HSE06 gives TiSi5N8 (Pm) a total magnetic moment per atom of 0.00 Bohr magnetons per atom.
vdW-DF3-opt2 gives TaWS (P4/nmm) a total magnetic moment per atom of 0.00 Bohr magnetons per atom.
r²SCAN+rVV10 predicts that Ag12Ti5SnS18 (P1) has a total magnetic moment per atom of 0.00 Bohr magnetons per atom.
optB86b-vdW predicts that PdO2 (P-3m1) has a total magnetic moment per atom of 0.00 Bohr magnetons per atom.
r²SCAN+rVV10 predicts that In2SeS2 (P-3m1) has a total magnetic moment per atom of 0.00 Bohr magnetons per atom.
HSE06 predicts that KAlSe2 (I4/mcm) has a total magnetic moment per atom of 0.00 Bohr magnetons per atom.
r2SCAN gives Ti2Si (Fddd) a total magnetic moment per atom of 0.01 Bohr magnetons per atom.
r²SCAN+rVV10 gives PaOI3 (Cmcm) a total magnetic moment per atom of 0.00 Bohr magnetons per atom.
r2SCAN predicts that CsCa3Pt (P21/c) (remark: the magnetic order is undecided) has a total magnetic moment per atom of 0.05 Bohr magnetons per atom.
r2SCAN predicts that Zr2Al3Si (P63/mmc) has a total magnetic moment per atom of 0.00 Bohr magnetons per atom.
r²SCAN+rVV10 predicts that Ca2ScSbN4 (P4122) has a total magnetic moment per atom of 0.00 Bohr magnetons per atom.
r2SCAN predicts that WIr2 (P21/m) has a total magnetic moment per atom of 0.00 Bohr magnetons per atom.
r2SCAN predicts that GaZr2NS2 (P-3m1) has a total magnetic moment per atom of 0.00 Bohr magnetons per atom.
HSEsol predicts that Sb2SiO5 (P21) has a total magnetic moment per atom of 0.00 Bohr magnetons per atom.
r2SCAN predicts that V16Cd8C11 (P2/m) has a total magnetic moment per atom of 0.00 Bohr magnetons per atom.
HSE06 predicts that Sr15Ti16TeO48 (Fmm2) has a total magnetic moment per atom of 0.00 Bohr magnetons per atom.
r²SCAN+rVV10 gives CsY3HfZr4N9 (P3m1) a total magnetic moment per atom of 0.00 Bohr magnetons per atom.
r²SCAN+rVV10 gives NbIn31Sn15SbTe16 (P1) (remark: the magnetic order is undecided) a total magnetic moment per atom of 0.00 Bohr magnetons per atom.
r2SCAN gives Zn16GaGe15N32 (P1) a total magnetic moment per atom of 0.00 Bohr magnetons per atom.
r2SCAN predicts that Ho2ZrRu2Si3 (Cmcm) (remark: 4f moments left out) has a total magnetic moment per atom of 0.00 Bohr magnetons per atom.
vdW-DF3-opt2 gives PbSnSe2 (Amm2) a total magnetic moment per atom of 0.00 Bohr magnetons per atom.
r2SCAN gives Pa2UTa3C6 (P63/mcm) a total magnetic moment per atom of 0.10 Bohr magnetons per atom.
PBEsol predicts that ordered Na2Ba0.75Sr0.25MgP2O8 (P-3) has a total magnetic moment per atom of 0.00 Bohr magnetons per atom.
r2SCAN gives Ru15Zn2Al (C2/m) a total magnetic moment per atom of 0.00 Bohr magnetons per atom.